| compound | symmetry | theory | remark | result |
|---|---|---|---|---|
| ordered In₀.₅Al₀.₅S | Ima2 | r2SCAN+D3(BJ) | - | directional harmonic mean hole mass ⟨1/m_h*⟩⁻¹ 0.541 m0 |
| RbTlSn2Cl6 | R3 | DFT (PBEsol) | - | directional harmonic mean hole mass ⟨1/m_h*⟩⁻¹ 0.534 m0; modulus of rigidity (Hill average) 2.70 GPa; Hill Young's modulus E_H 7.54 GPa; elastic stiffness coefficient c11 20.10 GPa; elastic stiffness coefficient c12 15.50 GPa |
| Li₂H₆S₃O | Cm | DFT (r2SCAN) | doubtful | directional harmonic mean hole mass ⟨1/m_h*⟩⁻¹ 2.245 m0 |
| Cd4ZnHgSe6 | P1 | DFT (r2SCAN) | - | directional harmonic mean hole mass ⟨1/m_h*⟩⁻¹ 0.200 m0; frequency of the highest optical mode at Γ in the computed cell 197.5 cm^-1; mixing enthalpy with respect to Cc Cd₂HgSe₃ and Cc Cd₂ZnSe₃ 3.187 meV/atom |